Computed values

RPBE//rev-vdW-DF2 predicts that the surface reaction Ru(CH₂CHCHCH₂)(ads) + O(ads) → Ru(CH₂CHCCH₂)(ads) + OH(ads) on Ru(10-15) (remark: this method puts whole depositions too far uphill) has a reaction energy (each species adsorbed separately) of 0.58 eV.
RPBE//rev-vdW-DF2 predicts that the loss of one H atom from adsorbed SiH₂Cl₂ to the Mo(110) surface, leaving SiHCl₂* and H* (remark: not checked against measurements) has a reaction energy (each species adsorbed separately) of -0.27 eV.
r2SCAN+rVV10 predicts that the reaction [S]* + Mo(NtBu)2(NMe2)2 → NMe2* + [S]Mo(NtBu)2(NMe2)* (Mo(NtBu)2(NMe2)2 = bis(tert-butylimido)bis(dimethylamido)molybdenum) at a full inhibitor layer of butanethiol (bound by BuSH → C4H9* + S* + ½ H2; 2.7 per nm²) on pristine W(110) (in-plane cell area 1.48 nm²) (remark: not checked against measurements) has a reaction energy (from the separated reactants to the adsorbed products) of 0.52 eV.
r2SCAN+rVV10//rev-vdW-DF2 predicts that the surface reaction CH₃N(CH₃)CH₂C(CH₂)O(ads) + O(ads) → CH₃N(CH₂)CH₂C(CH₂)O(ads) + OH(ads) on Cu(111) (remark: not checked against measurements) has a reaction energy (each species adsorbed separately) of 0.07 eV.